[HSE06-D3//r2SCAN+rVV10] SiH2(NMe2)2 adsorbed on amorphous SiO2 with 4.1 OH per nm², non-dissociative adsorption, θ = 0.69 nm⁻² (remark: the same calculation in r2SCAN+rVV10 missed its lab check; one small patch, and a learned potential made the glass; the surface is metastable, as it has a lower form): adsorption energy E_ads (negative = exothermic) = -1.06 eV